Calculations on monoclinic CoNiSi2 (P2_1) with r2SCAN yield a V/N of 10.8 Å³/atom.

With r2SCAN+rVV10, we obtain for hcp Zn (P6_3/mmc) a total magnetic moment per atom of 0.00 Bohr magnetons per atom.

With r2SCAN, we obtain for the (0001) surface of Ti2AgN (P-3m1) (remark: on (0001), next to Ag) a r2SCAN activation energy for H2O dissociation from the gas phase of 1.19 eV, a dissociation barrier of adsorbed H2O (r2SCAN) of 1.49 eV and a transition-state (TS) energy for H2O splitting at the r2SCAN level of 1.19 eV.

Calculations on Ti7Sn16TeO48 (Fmmm) with HSE06 yield a calculated E_gap of 1.86 eV.

Calculations on tetragonal RbCuTe (P4/nmm) with a learned potential, on slabs that it relaxed and DFT didn't yield a weighted surface energy ⟨γ⟩ from the Wulff construction (slabs optimised with an ML potential, not with DFT) of 0.21 J/m2, a fractional contribution of the dominant facet family to the Wulff surface area, using MLFF-relaxed rather than DFT-relaxed slabs of 58 %, a flatness of the Wulff construction from slabs optimized with a machine-learned interatomic potential and not with DFT of 1.53, an equilibrium morphology elongation (slabs optimised with an ML potential, not with DFT) of 1 and a Wulff shape sphericity (MLIP-relaxed slabs, no DFT relaxation) of 0.87.

Calculations on ScHf8TiN12 (C2/m) with r2SCAN yield a shear modulus of 160 GPa and a modulus of elasticity of 388 GPa.

Calculations on α-YSF with DD-r2SCANH with spin-orbit coupling yield an excess of the smallest direct bandgap over the fundamental bandgap at the DD-r2SCANH level of 0.00 eV.

Calculations on trigonal Ba3Al4Sb2Si4O22 (P-3) with r2SCAN yield a heat of formation of -2.97 eV atom⁻¹.

With r2SCAN, we obtain for Nb2S3 (P6322) a total magnetic moment per atom of 0.00 Bohr magnetons per atom.

With HSE06+D3, we obtain for trigonal Cd(OH)Cl (P-3m1) a calculated min. direct gap of 3.50 eV, a calculated fundamental gap including spin–orbit effects of 3.47 eV, a ρ of 4.56 g/cm3 and an E_hull (compound itself excluded from the hull) of 73 meV/atom.

With r2SCAN, we obtain for ilmenite NaSbO3 (R-3) a heat of formation of -1.79 eV atom⁻¹.

Calculations on ReO3-type AlF3 with r2SCAN yield a calculated E_gap of 8.67 eV. Measurements on AlF3 (R-3c) find a band gap of 11.0 eV (approximate value).